Calculations on CH3C(O)CC(CH3)O adsorbed on Mo(110) precovered with 11.4 O per nm² (1.75 nm² cell) with rev-vdW-DF2 (remark: the layer has a lower arrangement that the search missed) yield a net Bader charge on the adsorbate of -0.89 e, a work function change on adsorption of -0.75 eV and a highest harmonic wavenumber of the adsorbate of 3071 cm-1.